Calculated properties

* gas-phase reaction RuCp2 + NH3 → RuCp(NH2) + CpH: CCSD(T)//PBE0-D3(BJ) (remark: not checked against measurements; the saddle lies below the separated products; the barrier from the reactants' complex may be much higher) enthalpy of activation, ΔH‡, at T = 298 K for a single step, with separated reactants as the zero of enthalpy 235.1 kJ/mol
* third intermediate in the aqueous cleavage of the Si-Si bond of SiH(OSiH3)(SiH3)-SiH3 (a cluster model of silicon's native oxide) by F⁻, 3 further explicit waters, etchant at 1 mol/L, associative path; at this point: with the bond broken and a new group on the center: ωB97M-V/SMD//B3LYP-D4 IAO-derived charge of the silicon center 1.25 e, intrinsic atomic orbital (IAO) charge of the departing silicon -0.29 e, WBI of the newly formed Si–F bond 0.49
* MgAuGa (P-62m), r2SCAN structure: PBEsol + Boltzmann transport with a constant mean free path (remark: not checked against measurements) relative resistivity change in a transverse magnetic field (orbital effect, averaged over three axes, B times mean free path of 100 T nm) 2.5 %, relative resistivity change in a transverse magnetic field (orbital effect, averaged over three axes, B times mean free path of 1000 T nm) 54 %, longitudinal orbital magnetoresistance Δρ/ρ at Bℓ = 100 T nm, averaged over three axes 1.3 %, longitudinal orbital magnetoresistance Δρ/ρ at Bℓ = 1000 T nm, averaged over three axes 19 %
* reaction Al(acac)(CH3)* → Al(CH3)* + acac* on Ru(10-15), acac: acetylacetonate: harmonic transition-state theory on rev-vdW-DF2 (remark: this method missed its lab check on barriers; the saddle is mainly another motion than the bond's breaking) log10(k_f/s⁻¹) at 200 °C 3.8, log10(k_f/s⁻¹) at 300 °C 5.7, log10(k_f/s⁻¹) at 400 °C 7.1, log10(k_rev/s⁻¹) at 300 °C, per site at unit coverages 4.6
* reaction IBr(g) → I(g) + Br(g): r²SCAN-D4//ωB97X-D3(BJ) (remark: not checked against measurements) bond dissociation energy at 0 K 1.79 eV
* amorphous In-Ga-Zn-O (In:Ga:Zn = 4:1:1), O atom (bonded to 2 In, 1 Ga and 1 Zn; 3.04 Å from the defect) at an O vacancy holding one H (charge -1; as H on metal; the missing O was bonded to 2 In, 1 Ga and 1 Zn; nearest metals Zn at 1.8 Å, In at 1.8 Å, Zn at 2.5 Å, In at 2.7 Å and In at 3.5 Å): HSE06 on r²SCAN geometries (remark: such values missed their lab check; a learned potential made the glass; it may ionize in a larger cell; metals trap two of the electrons, and in HSE06 such forms are almost never as stable as charge +1) ¹⁷O NMR quadrupolar coupling parameter C_Q 2.29 MHz
* gas-phase ZrCl₃⁺ production via e⁻ + Zr(SiH₃)Cl₃ → ZrCl₃⁺ + SiH₃ + 2e⁻: B2GP-PLYP-D3(BJ)//ωB97X-D3(BJ) (remark: not checked against measurements) thermochemical threshold E_th(0 K) 10.25 eV
* zincblende silicon carbide, B–H defect pair (B_C–Hᵢ), ground-state structure at each charge state q: r²SCAN (remark: not checked against measurements) relaxation volume ΔV_rel of the +1 charge state, Fermi energy at the valence band edge 6.3 Å^3, ΔV_rel (q = +1, E_F = E_C) 5.9 Å^3, biaxial strain coefficient of the defect formation energy ((001) plane, tensile positive), lowest value over all orientations, charge state +1, Fermi energy at the valence-band edge -134 meV/%, maximum dE_f/dε over defect orientations for biaxial tensile strain in the (001) plane, q = +1, E_F at the VBM -114 meV/%, minimum ∂E_form/∂ε over orientations, uniaxial tension along [110] with lateral relaxation, charge state +1, Fermi level at E_v -119 meV/%, strain coefficient of the formation energy (tension positive) for uniaxial loading along [110] with free lateral relaxation, most positive over orientations, charge +1, Fermi level at E_V -24 meV/%
* gaseous [GaHMe2]2: PBE0-D3(BJ) d_Ga-H (central atom-ligand bond) 1.754 angstrom, d_Ga-C (central atom-ligand bond) 1.955 angstrom, q(Ga) of the central atom, IAO 0.70 e, q(Ga) of the central atom from Bader analysis 1.27 e, internuclear distance between the central atoms 2.597 angstrom
* amorphous indium-zinc oxide (2:1 In:Zn), O vacancy (charge +1; the missing O was bonded to 3 In; nearest metals In at 2.0 Å, In at 2.1 Å, In at 2.9 Å, In at 3.2 Å and In at 3.7 Å): HSE06 (remark: not checked against measurements; a learned potential made the glass; it may ionize in a larger cell) energy relative to the average of the two neighboring charge states (positive if this form is never stable) 0.29 eV
* MoO(NH₂)Cl₂* + H* → MoO(NH₂)Cl* + HCl* on the Mo/N-terminated β-Mo₂N(001) surface: optB88-vdW//rev-vdW-DF2 (remark: this method puts whole depositions too far uphill) surface reaction energy ΔE, each adsorbate in its own cell 2.24 eV
* indium nitride (P6₃mc, #186), (0001) intrinsic stacking fault with ...ABABCACA... stacking, in-plane biaxial strain of +2% (positive = tensile), periodic array with 51 Å spacing: TASK on r²SCAN geometries (remark: not checked against measurements) calculated bandgap of the fault-free crystal 0.500 eV
* thiophene adsorbed on Si(100)-(2×1), with one OH and one H on each dimer, and every OH on the same side of the row, coverage 0.85 per nm², intact: r²SCAN+rVV10 in VASP (remark: not checked against measurements) adsorption energy, defined as E(adsorbate/surface) − E(surface) − E(free adsorbate) -0.47 eV
* gas-phase dissociative ionization e⁻ + GaMe(nBu) → Ga(nBu) + CH3⁺ + 2 e⁻: r²SCAN-D4//ωB97X-D3(BJ) (remark: not checked against measurements) thermochemical threshold E_th(0 K) 11.65 eV
* NiCl₂(10-14) with an extra NiCl₂ formula unit, reaction Ni* + 2 Cl* + CH4(g) → NiCl(CH3)(g) + HCl(g) at the added Ni atom (originally bonded to 4 Cl), surface area of 1.44 nm² per cell: RPBE//r²SCAN+rVV10 (remark: r2SCAN+rVV10 missed its lab check on which materials etch; its electronic state is in doubt) energy change of the overall reaction per etched atom 2.02 eV
* tin-doped penta-PdS₂ monolayer, tin on the sulfur site, free-standing: r²SCAN+rVV10 (remark: depends on the cell's size; a lower bound, as the guest's own compounds aren't counted; not checked against measurements) S-rich formation energy for charge state q = 0, with tin supplied from α-Sn 1.20 eV, Pd-rich formation energy for charge state q = 0, with tin supplied from α-Sn 0.88 eV
* CH₃CC* + O* → CH₂CC* + OH* on W(110): optB88-vdW//rev-vdW-DF2 (remark: not checked against measurements) surface reaction energy ΔE, each adsorbate in its own cell 1.45 eV
* AlH2Cl adsorbed on Al/Ir-terminated IrAl(110): rev-vdW-DF2 (remark: a bond is so stretched that an adsorbate may be little more than its pieces) shortest Al–Ir bond length between adsorbate and surface 2.43 angstrom, shortest bond between an Al atom of the adsorbate and an Al atom of the surface 2.81 angstrom, shortest H–Ir bond length between adsorbate and surface 1.64 angstrom, Al–Cl bond length in the adsorbate 2.09 angstrom
* amorphous In-Ga-Zn-O (In:Ga:Zn = 1:1:2), Zn atom (bonded to 4 O; 3.16 Å from the defect) at an O vacancy (charge +2; the missing O was bonded to 2 In and 2 Zn; nearest metals Zn at 1.7 Å, In at 2.6 Å, Ga at 3.0 Å, Zn at 3.1 Å and Zn at 3.2 Å): HSE06 on r²SCAN geometries (remark: such values missed their lab check; a learned potential made the glass; includes a lasting rearrangement of the glass) ⁶⁷Zn quadrupolar coupling constant C_Q -15.7 MHz
* α-cristobalite SiO2(101) with 4.9 single silanols per nm², etch step (*O)3Si(OH) + HF(g) → (*O)3SiF + H2O(g) (HF replacing OH), 1.63 nm² cell: transition-state theory on HSE06-D3(BJ)//r²SCAN+rVV10 (remark: r2SCAN+rVV10 missed its lab check on barriers) log10 r (r in s⁻¹ per free site) from the gas phase at 1 Torr, 25 °C -8.3, log10 r (r in s⁻¹ per free site) from the gas phase at 1 Torr, 250 °C -3.8, log10 r (r in s⁻¹ per free site) from the gas phase at 1 Torr, 600 °C -1.3, lg(k/s⁻¹) at 25 °C, reactant already adsorbed -8.2, lg(k/s⁻¹) at 250 °C, reactant already adsorbed 0.7, lg(k/s⁻¹) at 600 °C, reactant already adsorbed 5.4
* AlCl3 adsorbed on GaN(10-10), with one NH2 on each top Ga and one H on each top N, coverage 1.01 per nm², intact: RPBE-D3//r²SCAN+rVV10 (remark: not checked against measurements; counts from the monomer, though the vapour can be largely dimers) adsorption energy, defined as E(adsorbate/surface) − E(surface) − E(free adsorbate) -2.52 eV
* non-crystalline TiO₂ with 4.1 surface OH groups per square nanometer, reaction TiCl4 → TiCl3* + Cl*, A = 1.46 nm² per cell: rev-vdW-DF2//r²SCAN+rVV10 (remark: not checked against measurements; one patch of a glass that a learned potential made) E(adsorbed products) − E(separated reactants) -0.83 eV
* Si-terminated bare CoSi₂(111) surface (outermost trilayer Si-Co-Si), F atom (bonded to Si; one of 2 alike) of intact adsorbed SiF2, surface coverage 0.91 nm⁻²: r²SCAN ΔSCF on r²SCAN+rVV10 geometries (remark: its lab check passed, but had no case like this) F 1s core-level binding energy (CLBE, Fermi-level reference, aligned to one measured peak) 685.64 eV
* amorphous In-Ga-Zn-O (In:Ga:Zn = 5:1:3), In atom (neighbours O at 2.11, 2.12, 2.12, 2.14 and 2.15 Å; nearest metal Ga at 3.04 Å; 4.42 Å from the defect) at an O vacancy (charge +1; the missing O was bonded to 3 In and 1 Zn; nearest metals Zn at 1.9 Å, In at 2.1 Å, In at 2.2 Å, In at 2.8 Å and Zn at 3.0 Å): r²SCAN (remark: a learned potential made the glass; it may ionize in a larger cell; this form is never the stable one in HSE06) s-orbital spin population in the atom's PAW sphere 0.007 electrons, p component of the local spin magnetization in the PAW sphere 0.003 electrons, d contribution to the atomic spin moment inside the PAW sphere 0.001 electrons